Crystal & Case & Method & Remark & Result \\
\hline
hafnium-doped GaAs (F-43m) with a dopant concentration of 6.9×10²⁰ atoms/cm³ (3.12% of the gallium replaced) & periodic charge-neutral doping, pristine r2SCAN lattice constants, SOC not included & r²SCAN & not checked against measurements; dopant states pin the Fermi level, so the carrier count is an estimate & magnetic moment per dopant 0.93 μB; magnetic moment on Hf 0.41 μB; magnetic moment on Hf's neighbors -0.03 μB \\
hydroxylated α-Al2O3(0001), with 15.3 bridging OH per nm² & band of the Al-O stretch of OH bonded to two Al (one mode per cell) at the reacting site after the step O-H* + SiCl4 → O-SiCl3* + HCl, 1.4 nm² cell & GGA-PBEsol & not checked against measurements; the product may have lower forms; less sure, as it couples to atoms that were held & infrared intensity (per cell, field normal to the surface) 22 km/mol \\
the aqueous cleavage of the Ga-O bond of Ga(OH)2(H2O)-OZn(OH)(H2O)2 (a cluster model of an oxide of In, Ga, Zn or Sn, such as IGZO or ITO) by HCl & 3 further explicit waters, etchant at 1 mol/L, its parts already together, a path on which the metal first binds the new group & LC-ωPBE-D3(BJ)/SMD//B3LYP-D4 & this method missed its lab check; the metal has fewer neighbors than in many solids, so may react far more easily than its film; the metal may hold too few waters; ωB97M-V's barriers on metals are below measured ones; forms with a further bridge, which can be much lower, were left out & Gibbs energy barrier at 25 °C (largest rise from the reactants or any minimum reached first) 47.6 kJ/mol; log10 of the Eyring rate per bond in s⁻¹ (25 °C, 1 mol/L of preassociated etchant) 4.5 \\
gaseous SbCl2(NEt2)⁻ & doublet, anion of: dichloro(diethylamido)antimony & ωB97X-D3(BJ) & - & shortest Sb-Cl distance (center to ligand) 2.605 Å; longest Sb-Cl distance (center to ligand) 2.639 Å; Sb-N distance 2.028 Å; Cl-Sb-Cl angle 171 degrees; smallest Cl-Sb-N angle 88 degrees; largest Cl-Sb-N angle 91 degrees \\